Simulation summary

## Mo4S5Te3 [Pm], uniaxial strain ∥ [010]: +1%
HSE06@PBE results
calculated E_g (direct): 1.504 eV

## B2 SbIn
GGA-PBE results
mass density: 7.143 g/cc
mean nearest-neighbour distance: 3.293 Å
unit-cell edge length a: 3.803 Å
mean distance between the antimony site and the 8 closest atoms: 3.293 Å
measured: SbIn (sphalerite, F-43m): density 5.782 g/cm³ (X-ray density)